Simulation summary

crystal; symmetry; system; theory; remark; classical migration barrier in the [001] direction (no zero-point correction) [eV]; migration energy Em along [001] including r2SCAN ZPE [eV]
hexagonal tantalum nitride; P-6m2; interstitial chlorine diffusion, stable configuration: substitutional Cl on the N sublattice plus the ejected N atom; RPBE on rescaled r2SCAN geometries; "not checked against measurements; the small cell strains the interstitial, raising its energy; the small cell strains the saddle, raising its energy; a lower path may have been missed; reaching this path from the most stable site may cost more"; 3.62; 3.60